Calculated properties

non-crystalline In-Ga oxide of metal composition In:Ga = 1:5, O atom (neighbours Ga at 1.87 Å (which has 4 O), Ga at 1.88 Å (5 O), Ga at 1.91 Å (5 O)), quenched, defect-free, sample ID 7, 1 eV broadening applied, energy calibrant: measured ZnO peak; r2SCAN with half a core hole (remark: such values missed their lab check; a learned potential made the glass); onset of the O K-edge absorption (where the cross-section reaches 0.25 Mb) 532.95 eV; centroid of the O K-edge absorption (over 528 to 548 eV) 539.45 eV; peak energy of the O K-edge absorption (1st of 3 peaks) 535.2 eV; peak energy of the O K-edge absorption (2nd of 3 peaks) 537.2 eV; peak energy of the O K-edge absorption (3rd of 3 peaks) 541.8 eV
amorphous In-Ga-Zn oxide (In:Ga:Zn = 1:2:1), O atom (of a hydroxyl; neighbours Ga at 1.93 Å (which has 5 O), Ga at 1.93 Å (4 O); H at 0.970 Å; 0.97 Å from the defect) at interstitial H (charge +1; as a hydroxyl; nearest metals Ga at 2.5 Å, Ga at 2.5 Å, Zn at 2.9 Å, In at 3.0 Å and In at 4.0 Å), 1 eV broadening, energy scale calibrated to ZnO's measured peak; r2SCAN with half a core hole (remark: such values missed their lab check; a learned potential made the glass; includes a lasting rearrangement of the glass); onset of the O K-edge absorption (where the cross-section reaches 0.25 Mb) 534.68 eV; centroid of the O K-edge absorption (over 528 to 548 eV) 540.25 eV; peak energy of the O K-edge absorption (the only peak) 539.5 eV
a-InGaZnO (In:Ga:Zn = 2:1:3), O atom (neighbours Zn at 1.90 Å (which has 4 O), Zn at 1.99 Å (5 O), In at 2.18 Å (5 O), Ga at 2.19 Å (5 O)), quenched, defect-free, sample ID 2, 1 eV broadening applied, energy calibrant: measured ZnO peak; LAK with a full core hole on r2SCAN geometries (remark: such values missed their lab check; a learned potential made the glass); onset of the O K-edge absorption (where the cross-section reaches 0.25 Mb) 531.79 eV; centroid of the O K-edge absorption (over 528 to 548 eV) 538.66 eV; peak energy of the O K-edge absorption (1st of 2 peaks) 533.6 eV; peak energy of the O K-edge absorption (2nd of 2 peaks) 539.7 eV
a-InGaZnO (In:Ga:Zn = 3:2:1), O atom (neighbours Ga at 1.91 Å (which has 5 O), In at 2.08 Å (5 O), In at 2.12 Å (6 O)), quenched, defect-free, sample ID 3, 1 eV broadening applied, energy calibrant: measured ZnO peak; r2SCAN with a full core hole (remark: such values missed their lab check; a learned potential made the glass); onset of the O K-edge absorption (where the cross-section reaches 0.25 Mb) 531.65 eV; centroid of the O K-edge absorption (over 528 to 548 eV) 538.69 eV; peak energy of the O K-edge absorption (1st of 3 peaks) 533.6 eV; peak energy of the O K-edge absorption (2nd of 3 peaks) 539.6 eV; peak energy of the O K-edge absorption (3rd of 3 peaks) 546.5 eV
amorphous In-Ga-Zn oxide (In:Ga:Zn = 5:1:3), O atom (neighbours In at 2.06 Å (which has 4 O), In at 2.21 Å (6 O), In at 2.24 Å (5 O), In at 2.25 Å (6 O); 2.52 Å from the defect) at an O vacancy (charge +2; the missing O was bonded to 3 In and 1 Zn; nearest metals Zn at 2.2 Å, In at 2.4 Å, In at 2.5 Å, In at 2.6 Å and In at 3.0 Å), 1 eV broadening, energy scale calibrated to ZnO's measured peak; r2SCAN with a full core hole (remark: such values missed their lab check; a learned potential made the glass); onset of the O K-edge absorption (where the cross-section reaches 0.25 Mb) 531.38 eV; centroid of the O K-edge absorption (over 528 to 548 eV) 538.44 eV; peak energy of the O K-edge absorption (1st of 4 peaks) 533.1 eV; peak energy of the O K-edge absorption (2nd of 4 peaks) 537.6 eV; peak energy of the O K-edge absorption (3rd of 4 peaks) 540.6 eV; peak energy of the O K-edge absorption (4th of 4 peaks) 546.5 eV
a-InGaZnO4 (low density, 4.75 g/cc), O atom (neighbours Ga at 1.90 Å (which has 4 O), In at 2.02 Å (4 O), In at 2.07 Å (5 O)), quenched, defect-free, sample ID 8, 1 eV broadening applied, energy calibrant: measured ZnO peak; LAK with a full core hole on r2SCAN geometries (remark: such values missed their lab check; a learned potential made the glass); onset of the O K-edge absorption (where the cross-section reaches 0.25 Mb) 531.70 eV; centroid of the O K-edge absorption (over 528 to 548 eV) 538.61 eV; peak energy of the O K-edge absorption (1st of 4 peaks) 533.4 eV; peak energy of the O K-edge absorption (2nd of 4 peaks) 536.2 eV; peak energy of the O K-edge absorption (3rd of 4 peaks) 542.2 eV; peak energy of the O K-edge absorption (4th of 4 peaks) 544.5 eV
non-crystalline Ga-Zn oxide of metal composition Ga:Zn = 5:1, O atom (neighbours Ga at 1.83 Å (which has 4 O), Ga at 1.87 Å (4 O), Ga at 1.99 Å (5 O)), quenched, defect-free, sample ID 4, 1 eV broadening applied, energy calibrant: measured ZnO peak; r2SCAN with half a core hole (remark: such values missed their lab check; a learned potential made the glass); onset of the O K-edge absorption (where the cross-section reaches 0.25 Mb) 532.65 eV; centroid of the O K-edge absorption (over 528 to 548 eV) 539.40 eV; peak energy of the O K-edge absorption (1st of 3 peaks) 535.7 eV; peak energy of the O K-edge absorption (2nd of 3 peaks) 540.6 eV; peak energy of the O K-edge absorption (3rd of 3 peaks) 544.5 eV
non-crystalline In-Zn oxide of metal composition In:Zn = 1:2, O atom (neighbours Zn at 1.99 Å (which has 4 O), Zn at 2.07 Å (4 O), In at 2.10 Å (5 O), In at 2.11 Å (5 O)), quenched, defect-free, sample ID 6, 1 eV broadening applied, energy calibrant: measured ZnO peak; r2SCAN with half a core hole (remark: such values missed their lab check; a learned potential made the glass); onset of the O K-edge absorption (where the cross-section reaches 0.25 Mb) 531.72 eV; centroid of the O K-edge absorption (over 528 to 548 eV) 538.69 eV; peak energy of the O K-edge absorption (1st of 3 peaks) 533.5 eV; peak energy of the O K-edge absorption (2nd of 3 peaks) 535.1 eV; peak energy of the O K-edge absorption (3rd of 3 peaks) 538.1 eV
amorphous In-Ga-Zn oxide (In:Ga:Zn = 2:3:1), O atom (neighbours Ga at 1.83 Å (which has 4 O), Ga at 1.92 Å (4 O), In at 2.36 Å (6 O), Zn at 2.42 Å (5 O)), defect-free, quenched sample 7, 1 eV broadening, energy scale calibrated to ZnO's measured peak; LAK with a full core hole on r2SCAN geometries (remark: such values missed their lab check; a learned potential made the glass); onset of the O K-edge absorption (where the cross-section reaches 0.25 Mb) 532.44 eV; centroid of the O K-edge absorption (over 528 to 548 eV) 538.10 eV; peak energy of the O K-edge absorption (1st of 3 peaks) 534.3 eV; peak energy of the O K-edge absorption (2nd of 3 peaks) 536.6 eV; peak energy of the O K-edge absorption (3rd of 3 peaks) 540.9 eV
non-crystalline Ga-Zn oxide of metal composition Ga:Zn = 2:1, O atom (neighbours Ga at 1.89 Å (which has 5 O), Ga at 1.90 Å (4 O), Zn at 2.02 Å (4 O), Zn at 2.09 Å (4 O); 3.89 Å from the defect) at an O vacancy (charge +2; the missing O was bonded to 2 Ga and 2 Zn; nearest metals Ga at 2.1 Å, Ga at 2.3 Å, Zn at 2.4 Å, Zn at 2.7 Å and Ga at 3.6 Å), spectrum broadened by 1 eV, photon energies calibrated using the experimental ZnO peak; r2SCAN with half a core hole (remark: such values missed their lab check; a learned potential made the glass); onset of the O K-edge absorption (where the cross-section reaches 0.25 Mb) 532.91 eV; centroid of the O K-edge absorption (over 528 to 548 eV) 539.27 eV; peak energy of the O K-edge absorption (1st of 2 peaks) 536.8 eV; peak energy of the O K-edge absorption (2nd of 2 peaks) 539.6 eV
non-crystalline Ga-Zn oxide of metal composition Ga:Zn = 1:5, O atom (neighbours Ga at 1.85 Å (which has 4 O), Zn at 1.93 Å (4 O), Zn at 1.96 Å (4 O); 3.1 Å from the defect) at an O vacancy (charge 0; the missing O was bonded to 4 Zn; nearest metals Zn at 1.6 Å, Zn at 1.7 Å, Zn at 1.9 Å, Zn at 2.4 Å and Zn at 3.1 Å), spectrum broadened by 1 eV, photon energies calibrated using the experimental ZnO peak; r2SCAN with a full core hole (remark: such values missed their lab check; a learned potential made the glass); onset of the O K-edge absorption (where the cross-section reaches 0.25 Mb) 532.23 eV; centroid of the O K-edge absorption (over 528 to 548 eV) 538.58 eV; peak energy of the O K-edge absorption (1st of 2 peaks) 534.7 eV; peak energy of the O K-edge absorption (2nd of 2 peaks) 545.7 eV
amorphous In-Ga-Zn oxide (In:Ga:Zn = 1:1:4), O atom (neighbours Ga at 1.86 Å (which has 4 O), Zn at 1.92 Å (4 O), In at 2.09 Å (6 O)), defect-free, quenched sample 5, 1 eV broadening, energy scale calibrated to ZnO's measured peak; r2SCAN with a full core hole (remark: such values missed their lab check; a learned potential made the glass); onset of the O K-edge absorption (where the cross-section reaches 0.25 Mb) 532.15 eV; centroid of the O K-edge absorption (over 528 to 548 eV) 538.38 eV; peak energy of the O K-edge absorption (1st of 2 peaks) 534.3 eV; peak energy of the O K-edge absorption (2nd of 2 peaks) 537.1 eV